DFT results

According to r²SCAN, Pt₁₅Ag₄Ge₅ (No. 2) has a net magnetic moment of 0.0 μB per atom.

At the r²SCAN level, Ba2CuHgO5 (P4/mmm) shows a net magnetic moment of 0.0 μB per atom.

At the r2SCAN+rVV10 level, BaIr2Ge2 (I4/mmm) shows a net magnetic moment of 0.0 μB per atom.

At the r²SCAN level, HfNiCuSi₂ (No. 129) shows a net magnetic moment of 0.0 μB per atom.